Crystal; System; Theory; Remark; ΔRA relative to the clean boundary [fΩ m²]; Specific resistance [fΩ m²]; Mean electron reflectance [%]; Landauer conductance per unit cross-sectional area [×10¹⁵ S/m²]
Ti at the coherent Σ3 (112)[1-10] twin STGB of Mo (bcc); substituting for Mo, 1.37 solute atoms per nm²; LAK + Landauer transport; "the same calculation in r2SCAN missed its lab check on pure metals' clean boundaries; the solute hardly binds there; the solute's site lies off the boundary plane; may not be converged"; 0.060; 0.736; 45.9; 0.6235